Simulation summary

With PBEsol, we obtain for a N$_\text{S}$ center (site 4 of 4) in PdK$_{4}$P$_{2}$S$_{8}$ (P$\bar{1}$) (1 in 16) a substitution energy E$_{sub}$ of 2.16 eV.

With PET-MAD-S 1.6 (machine-learned potential), we obtain for an Y$_\text{Sc}$ center (site 1 of 3) in AlIn$_{3}$Sc$_{3}$N$_{7}$ (R3m) (1 in 9) a substitution energy E$_{sub}$ of 0.83 eV.

With r2SCAN, we obtain for Li substituting for Cu (site 1 of 4) in Mg3Cu8In (Cm) (1 in 24) a substitution energy E$_{sub}$ of -0.01 eV.

Calculations on an O$_\text{F}$ center (4-fold site) in NaF$_{3}$ (R$\bar{3}$m) (1 in 24) with TM (remark: doubtful: it includes the strain energy of another functional's geometry) yield a substitution energy E$_{sub}$ of 2.22 eV.

With PET-OMAD-S (machine-learned potential), we obtain for a Sb$_\text{Te}$ center (next to 2 Be and 2 Zn) in Zn$_{3}$BeTe$_{4}$ (P$\bar{4}$m2) (1 in 16) a substitution energy E$_{sub}$ of 1.29 eV.

Calculations on a Pt$_\text{Cu}$ center in Al$_{3}$CuTi$_{2}$ (P3m1) (1 in 4) with r2SCAN yield a substitution energy E$_{sub}$ of -1.89 eV.

Calculations on a Cl$_\text{S}$ center in MoCS (Cmc2$_{1}$) (1 in 12) with r2SCAN (remark: doubtful: it includes the strain energy of another functional's geometry) yield a substitution energy E$_{sub}$ of 2.32 eV.

Calculations on an In$_\text{Ag}$ center (10-fold site) in Ga$_{4}$Ag$_{8}$Sr (P$\bar{1}$) (1 in 16) with PBEsol yield a substitution energy E$_{sub}$ of 0.27 eV.

With OFR2, we obtain for an Au$_\text{Cu}$ center (site 4 of 4) in AlCu$_{11}$ (P$\bar{6}$2m) (1 in 33) (remark: doubtful: it includes the strain energy of another functional's geometry) a substitution energy E$_{sub}$ of -0.03 eV.

Calculations on a Zn$_\text{Al}$ center (4-fold site) in Al$_{3}$CuPt$_{4}$Sr$_{2}$ (P$\bar{4}$m2) (1 in 12) with r2SCAN yield a substitution energy E$_{sub}$ of 0.56 eV.

Calculations on a Se$_\text{Al}$ center (site 1 of 2) in Al$_{4}$SrO$_{7}$ (C2/c) (1 in 8) with LDA (remark: doubtful: it includes the strain energy of another functional's geometry) yield a substitution energy E$_{sub}$ of 8.65 eV.

Calculations on P substituting for Te (site 3 of 3) in ZrMoSeTe3 (P3m1) (1 in 12) with r2SCAN+SOC (remark: doubtful: it includes the strain energy of another functional's geometry) yield a substitution energy E$_{sub}$ of 1.11 eV.